First-principles data

Formula & System & Functional & Remark & (+1/0) charge transition level above the VBM of Si$_{0.25}$Ge$_{0.75}$ [eV] \\
\hline
Si vacancy near the SiO$_{2}$/relaxed Si$_{0.25}$Ge$_{0.75}$(001) interface & 1.0 Å into the Si0.25Ge0.75 from interface 1, at a site bonded to 1 Ge + 1 O + 2 Si & TASK & one site in one model; one charge is only metastable; a nearby site is lower; a lower state of another sort isn't counted; includes a wider rearrangement of the stack; its rebonding leaves an atom further out short of a bond; the same calculation in HSE06 missed its lab check & -0.53 \\